DFT results

LAK on r2SCAN geometries gives a Zn atom (bonded to 3 O; to 4 O without the defect; 3.60 Å from the defect) at an O vacancy (charge +2; the missing O was bonded to 1 Ga and 3 Zn; nearest metals Zn at 2.0 Å, Zn at 2.4 Å, Zn at 2.6 Å, Ga at 2.6 Å and Zn at 3.0 Å) in amorphous Ga-Zn-O with Ga:Zn = 1:5 (remark: such values missed their lab check; a learned potential made the glass) a zinc-67 quadrupolar coupling C_Q of 49.4 MHz. LAK on r2SCAN geometries predicts that a Zn atom (bonded to 4 O; 3.94 Å from the defect) at an O vacancy with one H 2.2 Å away (charge -1; as H on metal; the missing O was bonded to 3 In and 1 Ga; the metals nearest to the vacant site are Ga at 1.6 Å, In at 2.2 Å, In at 2.5 Å, In at 2.5 Å and Ga at 3.4 Å) in a-In–Ga–Zn–O with cation ratio In:Ga:Zn = 2:1:2 (remark: such values missed their lab check; a learned potential made the glass; it may ionize in a larger cell; metals trap two of the electrons, and in HSE06 such forms are almost never as stable as charge +1) has a zinc-67 quadrupolar coupling C_Q of -23.5 MHz. LAK on r2SCAN geometries gives a Zn atom (bonded to 4 O at 1.91 to 2.07 Å) in amorphous Ga-Zn oxide (Ga:Zn = 1:1) (defect-free, quenched sample 5) (remark: such values missed their lab check; a learned potential made the glass) a zinc-67 quadrupolar coupling C_Q of -23.0 MHz. LAK on r2SCAN geometries predicts that a Zn atom (bonded to 4 O at 1.94 to 2.07 Å) in amorphous In-Zn-O with In:Zn = 5:1 (defect-free, quenched sample 3) (remark: such values missed their lab check; a learned potential made the glass) has a zinc-67 quadrupolar coupling C_Q of -14.3 MHz. HSE06 on r2SCAN geometries gives a Zn atom (bonded to 5 O; to 6 O without the defect; 3.86 Å from the defect) at an O vacancy (charge +2; the missing O was bonded to 2 Ga and 2 Zn; nearest metals Ga at 2.1 Å, Ga at 2.3 Å, Zn at 2.4 Å, Zn at 2.7 Å and Ga at 3.6 Å) in amorphous Ga-Zn oxide (Ga:Zn = 2:1) (remark: such values missed their lab check; a learned potential made the glass) a zinc-67 quadrupolar coupling C_Q of 20.9 MHz. LAK on r2SCAN geometries predicts that a Zn atom (bonded to 5 O; 3.99 Å from the defect) at an O vacancy (charge +2; the missing O was bonded to 4 Ga; nearest metals Ga at 2.0 Å, Ga at 2.1 Å, Ga at 2.3 Å, Ga at 2.4 Å and Ga at 3.6 Å) in amorphous Ga-Zn oxide (Ga:Zn = 5:1) (remark: such values missed their lab check; a learned potential made the glass) has a zinc-67 quadrupolar coupling C_Q of 29.9 MHz. HSE06 on r2SCAN geometries gives a Zn atom (bonded to 4 O; to 5 O without the defect; 2.42 Å from the defect) at an O vacancy (charge 0; the missing O was bonded to 4 Zn; nearest metals Zn at 1.7 Å, Zn at 1.7 Å, Zn at 1.8 Å, Zn at 2.4 Å and Zn at 3.2 Å) in amorphous In-Zn-O with In:Zn = 1:5 (remark: such values missed their lab check; a learned potential made the glass) a zinc-67 quadrupolar coupling C_Q of 40.7 MHz. HSE06 on r2SCAN geometries predicts that a Zn atom (bonded to 5 O; to 4 O without the defect; 4.00 Å from the defect) at interstitial H (charge -1; as a hydroxyl; nearest metals Zn at 2.3 Å, Zn at 2.5 Å, In at 2.6 Å, In at 2.6 Å and In at 2.8 Å) in amorphous In-Zn-O with In:Zn = 1:2 (remark: such values missed their lab check; a learned potential made the glass; it may ionize in a larger cell; metals trap two of the electrons, and in HSE06 such forms are almost never as stable as charge +1; includes a lasting rearrangement of the glass) has a zinc-67 quadrupolar coupling C_Q of -14.8 MHz. LAK on r2SCAN geometries gives a Zn atom (bonded to 4 O; 2.81 Å from the defect) at an O vacancy (charge +2; the missing O was bonded to 1 Ga and 2 Zn; nearest metals Zn at 2.2 Å, Ga at 2.7 Å, Zn at 2.8 Å, Zn at 3.0 Å and Ga at 3.5 Å) in amorphous InGaZnO4 quenched at 3 K/ps (remark: such values missed their lab check; a learned potential made the glass; includes a lasting rearrangement of the glass) a zinc-67 quadrupolar coupling C_Q of -12.2 MHz. r2SCAN with semicore states gives a Zn atom (bonded to 4 O at 1.99 to 2.02 Å) in a-In–Ga–Zn–O with cation ratio In:Ga:Zn = 2:1:3 (defect-free, quenched sample 7) (remark: such values missed their lab check; a learned potential made the glass) a zinc-67 quadrupolar coupling C_Q of 19.7 MHz. LAK on r2SCAN geometries gives a Zn atom (bonded to 4 O; 3.50 Å from the defect) at interstitial H (charge -1; as H on metal; nearest metals Zn at 1.6 Å, Zn at 1.7 Å, In at 3.3 Å, Zn at 3.5 Å and In at 3.6 Å) in amorphous In-Zn-O with In:Zn = 1:1 (remark: such values missed their lab check; a learned potential made the glass; usually not the lowest form at this charge; the sign means little, as η is near 1) a zinc-67 quadrupolar coupling C_Q of -14.1 MHz. r²SCAN gives a Zn atom (bonded to 5 O; 3.00 Å from the defect) at an O vacancy holding one H (charge +1; as H on metal; the missing O was bonded to 1 In and 3 Zn; nearest metals In at 1.8 Å, Zn at 2.1 Å, Zn at 2.2 Å, Zn at 2.2 Å and In at 3.3 Å) in amorphous In-Zn oxide (In:Zn = 1:3) (remark: such values missed their lab check; a learned potential made the glass) a zinc-67 quadrupolar coupling C_Q of -14.9 MHz and an asymmetry parameter of the nuclear quadrupole interaction of 0.65. LAK on r2SCAN geometries predicts that a Zn atom (bonded to 4 O; 3.85 Å from the defect) at an O vacancy (charge 0; the missing O was bonded to 3 In and 1 Zn; nearest metals In at 1.9 Å, In at 2.2 Å, Zn at 2.5 Å, In at 2.6 Å and Ga at 3.2 Å) in amorphous In-Ga-Zn oxide (In:Ga:Zn = 4:1:1) (remark: such values missed their lab check; a learned potential made the glass) has a zinc-67 quadrupolar coupling C_Q of -30.9 MHz. LAK on r2SCAN geometries gives a Zn atom (bonded to 4 O; 3.35 Å from the defect) at an O vacancy with one H 2.5 Å away (charge -1; as H on metal; the missing O was bonded to 1 Ga and 2 Zn; the metals nearest to the vacant site are Zn at 1.3 Å, Ga at 1.7 Å, Ga at 2.8 Å, Zn at 2.9 Å and Zn at 3.4 Å) in amorphous In-Ga-Zn oxide (In:Ga:Zn = 1:3:6) (remark: such values missed their lab check; a learned potential made the glass; metals trap two of the electrons, and in HSE06 such forms are almost never as stable as charge +1) a zinc-67 quadrupolar coupling C_Q of 21.8 MHz. HSE06 on r2SCAN geometries gives a Zn atom (with a share of the trapped electrons; neighbours O at 1.89, 2.03 and 2.28 Å; nearest metal Zn at 2.47 Å; 3.88 Å from the defect) at interstitial H (charge -1; as a hydroxyl; nearest metals Zn at 2.4 Å, Zn at 2.4 Å, Zn at 2.7 Å, Zn at 2.9 Å and Ga at 3.3 Å) in amorphous Ga-Zn-O with Ga:Zn = 1:2 (remark: such values missed their lab check; a learned potential made the glass; metals trap two of the electrons, and in HSE06 such forms are almost never as stable as charge +1; includes a lasting rearrangement of the glass) a zinc-67 quadrupolar coupling C_Q of 34.1 MHz and an asymmetry parameter of the nuclear quadrupole interaction of 0.62. HSE06 on r2SCAN geometries gives a Zn atom (bonded to 3 O; to 4 O without the defect; 3.47 Å from the defect) at an O vacancy (charge 0; the missing O was bonded to 2 In and 1 Ga; nearest metals In at 1.4 Å, Ga at 1.8 Å, In at 2.9 Å, In at 3.3 Å and Zn at 3.5 Å) in a-In–Ga–Zn–O with cation ratio In:Ga:Zn = 3:1:1 (remark: such values missed their lab check; a learned potential made the glass; includes a lasting rearrangement of the glass) a zinc-67 quadrupolar coupling C_Q of 45.9 MHz. HSE06 on r2SCAN geometries predicts that a Zn atom (bonded to 5 O; 3.73 Å from the defect) at an O vacancy with one H 2.1 Å away (charge -1; as H on metal; the missing O was bonded to 1 Ga and 2 Zn; the metals nearest to the vacant site are Ga at 1.5 Å, Zn at 1.6 Å, Zn at 1.9 Å, Ga at 3.3 Å and Zn at 3.4 Å) in a-In–Ga–Zn–O with cation ratio In:Ga:Zn = 1:1:4 (remark: such values missed their lab check; a learned potential made the glass; it may ionize in a larger cell; metals trap two of the electrons, and in HSE06 such forms are almost never as stable as charge +1) has a zinc-67 quadrupolar coupling C_Q of 17.5 MHz. LAK on r2SCAN geometries predicts that a Zn atom (bonded to 4 O at 1.92 to 2.10 Å) in a-In–Ga–Zn–O with cation ratio In:Ga:Zn = 1:1:2 (defect-free, quenched sample 7) (remark: such values missed their lab check; a learned potential made the glass) has a zinc-67 quadrupolar coupling C_Q of 19.7 MHz.